| Formula | Functional | Remark | Exchange diffusion barrier with a surface atom [eV] |
|---|---|---|---|
| single Mo adatom on the Cu_0.75Sb_0.25 top layer of Cu(100) | RPBE | not checked against measurements; the adatom is metastable, as it's lower once it enters or rearranges the surface; the added element's arrangement is assumed | 0.015 |